Calculated properties

r2SCAN+rVV10 gives the short-circuited Au/PbZr₀.₅Ti₀.₅O₃/Au heterostructure (tetragonal P4mm film, all layers (001)-oriented) (16 cation planes thick, ending in (Zr,Ti)O2 below and PbO above, ordered alloy, fcc Au strained to fit the film, abrupt single-domain model, polarized away from the top interface, planes counted from the interface that the polarization points away from) (remark: not checked against measurements) a mean cation Bader charge in cation plane 13 of 1.40 e, a mean cation Bader charge in cation plane 14 of 2.47 e, a mean cation Bader charge in cation plane 15 of 1.41 e and a mean cation Bader charge in cation plane 16 of 2.38 e.
r2SCAN+rVV10 predicts that a TiC(001)/P4mm-PbZr₀.₅Ti₀.₅O₃(001)/TiC(001) capacitor under short-circuit boundary conditions (17 cation planes thick, ending in (Zr,Ti)O2, ordered alloy, rock-salt TiC strained to fit the film, abrupt single-domain model, planes counted from the interface that the polarization points away from) (remark: not checked against measurements; the electrode is strained by up to 7.7%) has a mean cation Bader charge in cation plane 13 of 2.46 e, a mean cation Bader charge in cation plane 14 of 1.40 e, a mean cation Bader charge in cation plane 15 of 2.47 e, a mean cation Bader charge in cation plane 16 of 1.38 e and a mean cation Bader charge in cation plane 17 of 2.32 e.
r2SCAN+rVV10 gives the short-circuited Cr/BaTiO₃/Cr heterostructure (tetragonal P4mm film, all layers (001)-oriented) (16 cation planes thick, ending in TiO2 below and BaO above, bcc Cr strained to fit the film, abrupt single-domain model, polarized away from the top interface, reached by spontaneous reversal from the opposite polarity, planes counted from the interface that the polarization points away from) (remark: not checked against measurements) a mean cation Bader charge in cation plane 13 of 1.56 e, a mean cation Bader charge in cation plane 14 of 2.28 e, a mean cation Bader charge in cation plane 15 of 1.57 e and a mean cation Bader charge in cation plane 16 of 1.85 e.